First-principles data

r2SCANh predicts that Pb$_{3}$W$_{2}$O$_{9}$ (R$\bar{3}$m) has a clamped-ion dielectric permittivity ε(∞) of 6.19, a lowest Γ-point optical vibrational wavenumber of -125 cm^-1 and a maximum phonon frequency ω$_{max}$ at Γ (with NAC) of 906 cm^-1.